Computed values

At the HSE06 level and multiphonon plus radiative capture, with detailed balance level, the Be–P center in Al8Ga28N36 shows a DLTS peak temperature of 588 K.
According to DD-r2SCANH with spin-orbit coupling, ZrK2Br2Cl4 [P4/mnc] has a calculated band gap of 5.9 eV.
According to VASP (PBEsol with hybrid band edges), ZnTe–MgTe alloy (20% MgTe) doped with Li to 10^18 cm⁻³, grown at 800 °C, anion share 1 and a hydrogen partial pressure of 10^−1 bar, with a post-growth anneal at 500 °C has a log10 of the solubility per cm³ of 20.77 and a supersaturation of -0.489 eV.
At the DFT code (r2SCAN) level, InSe (dopant: Mg, doping density: 10^16.9/cm³, growth: 550 °C at anion share 1) shows a log10 of the holes per cm³ of 16.83, a log10 of the solubility per cm³ of 14.42 and a supersaturation of 0.412 eV.
At the r2SCAN level, an AlLaSi3(100) slab [I4mm] shows a work function of 3.6 eV.
According to rev-vdW-DF2, Rb2CdF4 [I4/mmm] has a calculated band gap of 3.8 eV.
According to r2SCAN, an Ir2Si(010) slab [Pnma] has a work function of 5.1 eV.
According to our DFT code (PBEsol), Al2O3: α-Al2O3 with 1 C, 1 N and 1 H added, and 1 Al removed, in charge state −1, structure e91313 has an energy from the start of 0.16 eV.
At the the Bethe-Salpeter equation (on r2SCAN's bands, from HSE06's gap) level, Li2SrO2 [Pnma] (gap: HSE06) shows a photon energy of the first bright exciton (counted from HSE06's gap) of 5.39 eV.
According to r2SCAN+rVV10, LiLaTe2 [I41/amd] has a formation energy of -1.6 eV per atom.
According to r2SCAN, TlHf2ZrS6 [P-62m] has a volume of 25 Å³ per atom.
At the r2SCAN+rVV10 level, Pb2AuBr5 [P21/c] shows a net magnetic moment of 0.0 μB per atom.
According to r2SCAN+rVV10, AuBaP [P6_3/mmc] has a density of 7.98 g/cm³, a cohesive energy of 4.23 eV/atom and a states at Fermi level of 0.08 per eV per atom.
According to r2SCAN+rVV10, ThPd2Al3 [P6/mmm] has a net magnetic moment of 0.0 μB per atom.
At the vdW-DF3-opt2 level, Ac2BiBr2 [R-3m] shows a formation energy of -1.5 eV per atom.
At the r2SCAN level, a Rh2CaGe2(105) slab [I4/mmm] shows a surface energy of 1.2 J/m².